DFT results

Co3 Ga2 In2 (R-3m, No. 166), biaxial ε_∥ = +0.75%, (10-10) plane / GGA-PBEsol / D(E) averaged from about 0.2 eV below to about 0.2 eV above E_F 0.858 states/eV per atom / strain energy 1.090 meV atom⁻¹ / mean in-plane stress (negative in compression) 1.700 GPa
Ca3 N2 (P63/mmc, No. 194) / r²SCAN / cell volume per atom 19.1 Å³/atom
Ta2MoMn (Fm-3m) / MACE-MPA-0 (machine-learned potential) / polycrystalline P-wave velocity 5.436 km/s / speed of sound (shear waves, polycrystal) 2.712 km/s / Debye temperature Θ_D from the average sound velocity 361.6 K
Y2Mo2O7 pyrochlore, +0.8% strain applied along the [001] axis / HSE / largest single-site spin moment (m_max) 1.802 μB
MgZnMo2O8 (P2) / CHGNet 0.3.0 (machine-learned potential) / bulk modulus K 107 GPa
Al3 As4 In2 Sb1 (Imm2, No. 44) / WC / E_f -0.28 eV/atom
Al6AsP5 (Cm), -1% uniaxial strain along [001] / r²SCAN / cell volume per atom 20.7 Å³/atom
Cu1 Li7 (Fmmm, No. 69) / GGA-PBEsol / bulk modulus K 20 GPa
C5 Ti2 W1 Zr2 (R-3m, No. 166), pressurized to 12 GPa / r²SCAN / (V − V_0)/V_0 -4.037 %
Mo2 S6 W1 (P-6m2, No. 187) / GFN1-xTB (tight binding) (remark: doubtful: it relaxed to a cell whose proportions differ from the given one's by over 8%) / cell volume per atom 17.8 Å³/atom
AlB2-type HfB2 (P6/mmm) / WC / reflectivity at 589 nm 49.75 % / 589 nm refractive index 3.422 / extinction coefficient κ (λ = 589 nm) 2.773 / 193 nm refractive index 2.047 / extinction coefficient κ (λ = 193 nm) 1.704
NiAs-type AlAs (P63/mmc), -2% biaxial strain in the (0001) plane / GGA-PBEsol (remark: doubtful) / strain energy 6.574 meV atom⁻¹